DFT results

compound; system; functional; remark; result
amorphous InGaZnO_x (In/Ga/Zn molar ratio 1/4/1); O atom (bonded to 3 Ga at 1.88 to 1.95 Å), defect-free, melt-quenched sample 3; LAK on r2SCAN geometries; "such values missed their lab check; a learned potential made the glass"; ¹⁷O quadrupole coupling C_Q (eQV_zz/h) 4.29 MHz
amorphous InGaO_x (In/Ga = 3/1); "O atom (bonded to 4 In; 2.72 Å from the defect) at an O vacancy with one H 3.2 Å away (charge -1; as H on metal; the missing O was bonded to 4 In; the metals nearest to the vacant site are In at 1.8 Å, In at 1.8 Å, In at 2.4 Å, In at 3.8 Å and In at 3.8 Å)"; DFT-r2SCAN; "such values missed their lab check; a learned potential made the glass; metals trap two of the electrons, and in HSE06 such forms are almost never as stable as charge +1"; "¹⁷O quadrupole coupling C_Q (eQV_zz/h) 0.76 MHz; η (EFG) 0.83"
amorphous InZnO_x (In/Zn = 1/2); O atom (bonded to 2 In and 3 Zn at 2.11 to 2.21 Å), defect-free, melt-quenched sample 3; LAK on r2SCAN geometries; "such values missed their lab check; a learned potential made the glass"; ¹⁷O quadrupole coupling C_Q (eQV_zz/h) -1.66 MHz
amorphous InGaZnO_x (In/Ga/Zn molar ratio 3/2/1); O atom (bonded to 2 Ga and 1 Zn at 1.85 to 2.00 Å), defect-free, melt-quenched sample 4; LAK on r2SCAN geometries; "such values missed their lab check; a learned potential made the glass"; ¹⁷O quadrupole coupling C_Q (eQV_zz/h) 5.30 MHz
amorphous In-Ga-Zn oxide (In:Ga:Zn = 3:1:1); O atom (bonded to 2 In, 1 Ga and 1 Zn at 1.85 to 2.64 Å), defect-free, quenched sample 7; r2SCAN with semicore states; "such values missed their lab check; a learned potential made the glass"; ¹⁷O quadrupole coupling C_Q (eQV_zz/h) 3.75 MHz
amorphous In-Ga-Zn oxide (In:Ga:Zn = 2:1:3); "O atom (bonded to 4 Zn; 3.23 Å from the defect) at an O vacancy with one H 3.6 Å away (charge -1; as H on metal; the missing O was bonded to 1 In, 2 Ga and 1 Zn; the metals nearest to the vacant site are Ga at 1.3 Å, In at 1.7 Å, Zn at 2.7 Å, Ga at 3.1 Å and Zn at 3.3 Å)"; LAK on r2SCAN geometries; "such values missed their lab check; a learned potential made the glass; metals trap two of the electrons, and in HSE06 such forms are almost never as stable as charge +1"; ¹⁷O quadrupole coupling C_Q (eQV_zz/h) 2.39 MHz
amorphous InZnO_x (In/Zn = 2/1); O atom (bonded to 3 In at 2.09 to 2.12 Å), defect-free, melt-quenched sample 7; r2SCAN with semicore states; "such values missed their lab check; a learned potential made the glass"; ¹⁷O quadrupole coupling C_Q (eQV_zz/h) 5.69 MHz
amorphous InGaZnO_x (In/Ga/Zn molar ratio 1/2/1); "O atom (bonded to 1 In, 2 Ga and 1 Zn; 2.87 Å from the defect) at interstitial H (charge -1; as a hydroxyl; nearest metals Zn at 2.3 Å, Ga at 2.6 Å, In at 2.7 Å, In at 2.7 Å and In at 2.8 Å)"; HSE06 on r2SCAN geometries; "such values missed their lab check; a learned potential made the glass; metals trap two of the electrons, and in HSE06 such forms are almost never as stable as charge +1; includes a lasting rearrangement of the glass"; ¹⁷O quadrupole coupling C_Q (eQV_zz/h) 2.88 MHz
amorphous In-Zn oxide (In:Zn = 1:1); "O atom (bonded to 1 In and 2 Zn; 2.67 Å from the defect) at interstitial H (charge -1; as H on metal; nearest metals Zn at 1.6 Å, In at 2.0 Å, In at 2.7 Å, Zn at 2.7 Å and Zn at 2.8 Å)"; LAK on r2SCAN geometries; "such values missed their lab check; a learned potential made the glass; usually not the lowest form at this charge; includes a lasting rearrangement of the glass"; ¹⁷O quadrupole coupling C_Q (eQV_zz/h) 5.03 MHz
amorphous InGaZnO_x (In/Ga/Zn molar ratio 5/1/6); "O atom (bonded to 2 In and 1 Zn; 3.55 Å from the defect) at interstitial H (charge -1; as a hydroxyl; nearest metals Zn at 2.5 Å, Zn at 2.6 Å, Ga at 2.6 Å, Zn at 2.7 Å and Zn at 3.0 Å)"; LAK on r2SCAN geometries; "such values missed their lab check; a learned potential made the glass; it may ionize in a larger cell; metals trap two of the electrons, and in HSE06 such forms are almost never as stable as charge +1; includes a lasting rearrangement of the glass"; ¹⁷O quadrupole coupling C_Q (eQV_zz/h) 4.43 MHz
amorphous Ga-Zn oxide (Ga:Zn = 5:1); "O atom (bonded to 3 Ga; 3.18 Å from the defect) at an O vacancy (charge 0; the missing O was bonded to 3 Ga; nearest metals Ga at 1.6 Å, Ga at 1.7 Å, Ga at 2.1 Å, Zn at 2.8 Å and Ga at 3.0 Å)"; HSE06 on r2SCAN geometries; "such values missed their lab check; a learned potential made the glass"; ¹⁷O quadrupole coupling C_Q (eQV_zz/h) 3.86 MHz
amorphous InGaZnO_x (In/Ga/Zn molar ratio 1/1/2); "O atom (bonded to 1 Ga and 2 Zn; 3.14 Å from the defect) (the lower in coupling of 2 such) at an O vacancy (charge 0; the missing O was bonded to 1 Ga and 3 Zn; nearest metals Ga at 1.4 Å, Zn at 1.7 Å, Zn at 1.7 Å, Zn at 2.3 Å and Zn at 3.3 Å)"; HSE06 on r2SCAN geometries; "such values missed their lab check; a learned potential made the glass"; ¹⁷O quadrupole coupling C_Q (eQV_zz/h) 4.79 MHz
InGaZnO4 in a low-density amorphous state at 4.75 g/cm³; "O atom (bonded to 2 Ga and 1 Zn; 2.95 Å from the defect) at an O vacancy with one H 4.1 Å away (charge +1; as H on metal; the missing O was bonded to 2 Ga and 1 Zn; the metals nearest to the vacant site are Zn at 2.0 Å, Ga at 2.5 Å, Ga at 3.3 Å, In at 3.6 Å and In at 3.7 Å)"; DFT-r2SCAN; "such values missed their lab check; a learned potential made the glass; includes a lasting rearrangement of the glass"; "¹⁷O quadrupole coupling C_Q (eQV_zz/h) 4.62 MHz; η (EFG) 0.88"
amorphous InGaO_x (In/Ga = 2/1); O atom (bonded to 2 In and 1 Ga at 1.85 to 2.14 Å), defect-free, melt-quenched sample 5; LAK on r2SCAN geometries; "such values missed their lab check; a learned potential made the glass"; ¹⁷O quadrupole coupling C_Q (eQV_zz/h) 5.01 MHz
amorphous In-Ga-Zn oxide (In:Ga:Zn = 5:1:3); "O atom (neighbours Ga at 1.92 Å (which has 4 O), Zn at 2.04 Å (4 O), Zn at 2.16 Å (5 O), In at 2.25 Å (5 O); 2.76 Å from the defect) at an O vacancy holding one H (charge +1; as H on metal; the missing O was bonded to 2 In and 2 Zn; nearest metals Zn at 1.8 Å, In at 2.2 Å, In at 2.2 Å, Zn at 2.9 Å and Zn at 3.5 Å)"; HSE06 on r2SCAN geometries; "such values missed their lab check; a learned potential made the glass"; "¹⁷O quadrupole coupling C_Q (eQV_zz/h) 2.74 MHz; η (EFG) 0.44"
amorphous InGaZnO_x (In/Ga/Zn molar ratio 1/3/6); O atom (bonded to 1 In, 1 Ga and 1 Zn at 1.82 to 2.06 Å) (the 3rd highest in coupling of 3 such), defect-free, melt-quenched sample 7; r2SCAN with semicore states; "such values missed their lab check; a learned potential made the glass"; ¹⁷O quadrupole coupling C_Q (eQV_zz/h) 4.95 MHz
amorphous InGaZnO_x (In/Ga/Zn molar ratio 2/3/1); O atom (bonded to 1 In and 2 Ga at 1.83 to 2.40 Å), defect-free, melt-quenched sample 4; LAK on r2SCAN geometries; "such values missed their lab check; a learned potential made the glass"; ¹⁷O quadrupole coupling C_Q (eQV_zz/h) 3.94 MHz
amorphous GaZnO_x (Ga/Zn = 1/1); "O atom (bonded to 2 Ga and 1 Zn; 3.20 Å from the defect) at interstitial H (charge -1; as a hydroxyl; nearest metals Zn at 2.3 Å, Zn at 2.4 Å, Ga at 2.6 Å, Zn at 2.9 Å and Ga at 2.9 Å)"; LAK on r2SCAN geometries; "such values missed their lab check; a learned potential made the glass; metals trap two of the electrons; includes a lasting rearrangement of the glass"; ¹⁷O quadrupole coupling C_Q (eQV_zz/h) 2.72 MHz
amorphous InGaO_x (In/Ga = 1/2); "O atom (bonded to 2 In and 1 Ga; 3.40 Å from the defect) at interstitial H (charge +1; as a hydroxyl; nearest metals Ga at 2.4 Å, Ga at 2.5 Å, In at 3.0 Å, Ga at 3.2 Å and Ga at 3.3 Å)"; HSE06 on r2SCAN geometries; "such values missed their lab check; a learned potential made the glass; includes a lasting rearrangement of the glass"; ¹⁷O quadrupole coupling C_Q (eQV_zz/h) -4.59 MHz
amorphous Ga2O3 (a-Ga2O3); "O atom (bonded to 3 Ga; 3.68 Å from the defect) (the higher in coupling of 2 such) at an O vacancy holding two H (charge 0; as two H on metals; the missing O was bonded to 3 Ga; nearest metals Ga at 1.9 Å, Ga at 2.2 Å, Ga at 2.6 Å, Ga at 2.7 Å and Ga at 2.9 Å)"; DFT-r2SCAN; "such values missed their lab check; a learned potential made the glass"; "¹⁷O quadrupole coupling C_Q (eQV_zz/h) 7.05 MHz; η (EFG) 0.41"
amorphous InGaZnO_x (In/Ga/Zn molar ratio 2/1/1); "O atom (bonded to 2 In and 1 Zn; to 3 In and 1 Zn without the defect; 2.56 Å from the defect) at interstitial H (charge +1; as a hydroxyl; nearest metals Zn at 2.6 Å, In at 2.7 Å, In at 3.0 Å, In at 3.0 Å and In at 3.0 Å)"; HSE06 on r2SCAN geometries; "such values missed their lab check; a learned potential made the glass; includes a lasting rearrangement of the glass"; ¹⁷O quadrupole coupling C_Q (eQV_zz/h) -3.82 MHz
amorphous InGaO_x (In/Ga = 1/5); O atom (bonded to 1 In and 2 Ga at 1.82 to 2.19 Å), defect-free, melt-quenched sample 4; LAK on r2SCAN geometries; "such values missed their lab check; a learned potential made the glass"; ¹⁷O quadrupole coupling C_Q (eQV_zz/h) 5.36 MHz
amorphous InGaZnO_x (In/Ga/Zn molar ratio 1/3/2); "O atom (bonded to 1 In, 1 Ga and 2 Zn; 3.79 Å from the defect) at interstitial H (charge +1; as a hydroxyl; nearest metals Ga at 2.4 Å, Ga at 2.5 Å, Ga at 2.5 Å, Zn at 2.6 Å and In at 3.1 Å)"; DFT-r2SCAN; "such values missed their lab check; a learned potential made the glass"; "¹⁷O quadrupole coupling C_Q (eQV_zz/h) -1.78 MHz; η (EFG) 0.71"
amorphous InZnO_x (In/Zn = 5/1); O atom (bonded to 4 In at 2.11 to 2.46 Å), defect-free, melt-quenched sample 3; LAK on r2SCAN geometries; "such values missed their lab check; a learned potential made the glass"; ¹⁷O quadrupole coupling C_Q (eQV_zz/h) 3.22 MHz